First-principles data

Within r²SCAN+U+rVV10, trigonal Cs₃AgCo₂Br₈ (P3̄m1, No. 164) is found to have a mean Cs Bader volume of 39.8 Å³, a mean Ag Bader volume of 19.6 Å³, a mean Co Bader volume of 13.9 Å³ and a mean Br Bader volume of 40.3 Å³. Within r²SCAN, AlB2-type MgB₂ (P6/mmm, No. 191) is found to have a mean Mg Bader volume of 4.9 Å³ and a mean B Bader volume of 11.8 Å³. Within r²SCAN, tetragonal YRh₂P₂ (P4/nmm, No. 129) is found to have a mean Y Bader volume of 14.5 Å³, a mean Rh Bader volume of 16.9 Å³ and a mean P Bader volume of 15.6 Å³. Gd2Ni3Si5 (Ibam) was studied in r²SCAN, where its mean Gd Bader volume equals 16.0 Å³, its mean Ni Bader volume equals 14.2 Å³ and its mean Si Bader volume equals 15.2 Å³. Rb3NaBe2H8 (P-3m1) was studied in r²SCAN, where its mean Rb Bader volume equals 27.6 Å³, its mean Na Bader volume equals 9.8 Å³, its mean Be Bader volume equals 2.2 Å³ and its mean H Bader volume equals 14.4 Å³. Within r²SCAN, ScSi4B18C (C2/m) is found to have a mean Sc Bader volume of 10.6 Å³, a mean Si Bader volume of 12.9 Å³, a mean B Bader volume of 8.6 Å³ and a mean C Bader volume of 12.4 Å³. Within r²SCAN, monoclinic Eu₅O₄(SeO₃)₂Cl₃ (C2/m, No. 12) is found to have a mean Eu Bader volume of 15.5 Å³, a mean Se Bader volume of 15.1 Å³, a mean Cl Bader volume of 31.5 Å³ and a mean O Bader volume of 13.7 Å³. orthorhombic La₅Co₂Ag₂ (Cmce, No. 64) was studied in r²SCAN, where its mean La Bader volume equals 25.2 Å³, its mean Co Bader volume equals 22.8 Å³ and its mean Ag Bader volume equals 33.7 Å³. Within r²SCAN, monoclinic LaScMg₄ (Cm, No. 8) is found to have a mean La Bader volume of 33.7 Å³, a mean Sc Bader volume of 23.6 Å³ and a mean Mg Bader volume of 22.4 Å³. triclinic AgPS₄ (P1̄, No. 2) was studied in r²SCAN+rVV10, where its mean Ag Bader volume equals 21.5 Å³, its mean P Bader volume equals 10.1 Å³ and its mean S Bader volume equals 29.9 Å³. Ca3Rh7B2 (R-3m) was studied in r²SCAN, where its mean Ca Bader volume equals 12.8 Å³, its mean Rh Bader volume equals 19.1 Å³ and its mean B Bader volume equals 7.2 Å³. tetragonal TiCuGaGe (P4/nmm, No. 129) was studied in r²SCAN, where its mean Ti Bader volume equals 10.7 Å³, its mean Cu Bader volume equals 12.7 Å³, its mean Ga Bader volume equals 17.2 Å³ and its mean Ge Bader volume equals 18.4 Å³. cubic In₇IrTaO₈ (F4̄3m, No. 216) was studied in r²SCAN, where its mean In Bader volume equals 18.1 Å³, its mean Ir Bader volume equals 26.8 Å³, its mean Ta Bader volume equals 11.2 Å³ and its mean O Bader volume equals 14.1 Å³. Within r²SCAN, Y5Ni2Bi (I4/mcm) is found to have a mean Y Bader volume of 19.8 Å³, a mean Ni Bader volume of 28.8 Å³ and a mean Bi Bader volume of 43.9 Å³. tetragonal Sr₂PtCu₃Sn₄ (P4̄m2, No. 115) was studied in r²SCAN, where its mean Sr Bader volume equals 19.4 Å³, its mean Pt Bader volume equals 26.5 Å³, its mean Cu Bader volume equals 18.4 Å³ and its mean Sn Bader volume equals 26.0 Å³. Within r²SCAN, orthorhombic La₂RhGe₃ (Pmm2, No. 25) is found to have a mean La Bader volume of 22.5 Å³, a mean Rh Bader volume of 23.7 Å³ and a mean Ge Bader volume of 23.2 Å³. monoclinic LiAgPdF₅ (C2/c, No. 15) was studied in r²SCAN, where its mean Li Bader volume equals 3.1 Å³, its mean Ag Bader volume equals 21.4 Å³, its mean Pd Bader volume equals 12.1 Å³ and its mean F Bader volume equals 15.2 Å³. CuAgZn (C2/m) was studied in r²SCAN, where its mean Cu Bader volume equals 12.9 Å³, its mean Ag Bader volume equals 16.8 Å³ and its mean Zn Bader volume equals 12.8 Å³. Within r²SCAN, BaCa(CO3)2 (P21/m) is found to have a mean Ba Bader volume of 23.9 Å³, a mean Ca Bader volume of 11.7 Å³, a mean C Bader volume of 3.2 Å³ and a mean O Bader volume of 15.2 Å³. Within r²SCAN, ZrTi3N4 (Pm-3m) is found to have a mean Zr Bader volume of 10.1 Å³, a mean Ti Bader volume of 8.2 Å³ and a mean N Bader volume of 11.8 Å³. Within r²SCAN+rVV10, orthorhombic InSbTe₃ (Pnma, No. 62) is found to have a mean In Bader volume of 22.7 Å³, a mean Sb Bader volume of 29.3 Å³ and a mean Te Bader volume of 40.8 Å³. Within r²SCAN, trigonal Hf₃IrZn₂ (P3̄m1, No. 164) is found to have a mean Hf Bader volume of 14.7 Å³, a mean Ir Bader volume of 26.5 Å³ and a mean Zn Bader volume of 17.4 Å³. Within r²SCAN, B-type Sc₂O₃ is found to have a mean Sc Bader volume of 8.4 Å³ and a mean O Bader volume of 12.8 Å³. monoclinic SrLa₃Bi₄ (P2/c, No. 13) was studied in r²SCAN+rVV10, where its mean Sr Bader volume equals 21.2 Å³, its mean La Bader volume equals 25.4 Å³ and its mean Bi Bader volume equals 49.6 Å³.